{"formula": "GaInO4Zn", "sg": "R3m", "case": "point defect H_i, ordered host, defect charge +1, carrier scattering of phonons omitted, direction-averaged", "xc": "PBEsol (partly with r2SCAN force constants) + T-matrix and Boltzmann transport", "remark": "the same calculation in r2SCAN missed its lab check on dopants that give free carriers; the defect's scattering is probably a little low; the real, disordered material conducts heat much less well; rough, as an atom is too loosely held to be harmonic", "n_defect for a 10% reduction in κ_L at 300 K [cm^-3]": 2e+19, "n_defect for a 50% reduction in κ_L at 300 K [cm^-3]": 4.4e+20}
{"formula": "MgZr2", "sg": "R-3m", "xc": "r2SCAN + Boltzmann transport with electron-phonon scattering", "remark": "this method missed its lab check on Hall coefficients for a constant mean free path; so anisotropic that a polycrystal's value can lie far from the mean; the functionals disagree on the Hall coefficient's sign", "295 K ordinary Hall coeff. (low field, B along a, − for electrons, + for holes) [×10⁻¹⁰ m³/C]": -9.71, "initial slope dρ_H/dB of the ordinary Hall resistivity at 295 K for B ∥ c (negative if electron-like) [×10⁻¹⁰ m³/C]": -8.29, "low-field ordinary Hall constant at 295 K, averaged over field directions (positive if hole-like) [×10⁻¹⁰ m³/C]": -9.24, "Hall mobility μ_H limited by electron-phonon scattering (T = 295 K, from orientationally averaged quantities) [cm²/Vs]": 17}
{"formula": "reaction MoO2(acac)2* → MoO2(CH3C(O)CC(CH3)O)(acac)* + H* on Mo(110)", "case": "acac: acetylacetonate", "xc": "rev-vdW-DF2", "transition-state C–H bond length for the bond being broken [Å]": 1.57, "magnitude of the TS imaginary frequency with the slab atoms held fixed [cm-1]": 1121, "net charge on the adsorbate at the saddle point (Bader partitioning) [e]": -2.83, "zero-point energy contribution to the forward activation barrier [eV]": -0.16}
{"formula": "intermediate in the aqueous cleavage of the Si-O bond of Si(CH3)3-OSi(OH)3 (a cluster model of a silylated oxide or low-k film) by water (helped by ethylenediamine)", "case": "3 further explicit waters, etchant at 1 mol/L, associative path; at this point: adduct", "xc": "ωB97M-V/SMD//B3LYP-D4", "Si(central)–O(leaving) Wiberg index": 0.39, "intrinsic atomic orbital partial charge on the central silicon atom [e]": 1.50, "IAO-derived partial atomic charge on the O being displaced [e]": -1.03}
{"formula": "gas-phase dissociation Ti(OtBu)3 → Ti(OtBu)2 + OtBu", "xc": "ωB97M-V//ωB97X-D3(BJ)", "remark": "not checked against measurements", "D_0 [eV]": 4.72}
{"formula": "reaction Ru(CH2CHCHCH2)(PhEt)* + O* → Ru(CH2CHCHCH2)* + cyclo[C(CH2CH3)(O)CHCHCHCHCH]* on Ru(0001)", "case": "PhEt: ethylbenzene", "xc": "optB88-vdW//rev-vdW-DF2", "remark": "this method puts whole depositions too far uphill", "ΔE_r (each adsorbed species calculated separately) [eV]": 0.42}
{"formula": "elementary step AlH(CH3)2* → AlH(CH3)* + CH3* over the Al/Ni termination of NiAl(110) after deposition of 12.8 Al atoms per nm²", "case": "surface cell area 0.94 nm²", "xc": "RPBE//rev-vdW-DF2", "remark": "the surface itself rearranges", "transition-state energy relative to the adsorbed reactant [eV]": 0.20, "E_a,app (from the gas-phase reactant) [eV]": -0.63, "change in apparent activation energy relative to the clean surface, both measured from the gas phase [eV]": -0.09}
{"formula": "gaseous Li(O2CH)", "case": "name: (formato)lithium", "xc": "binary-encounter-Bethe (BEB) theory on Hartree-Fock orbitals with an ωB97M-V threshold", "remark": "not checked against measurements", "total cross section for ionization by electron impact at 100 eV [Å²]": 6.13, "total cross section for ionization by electron impact at 200 eV [Å²]": 5.21, "total cross section for ionization by electron impact at 500 eV [Å²]": 3.23, "total cross section for ionization by electron impact at 1000 eV [Å²]": 2.01}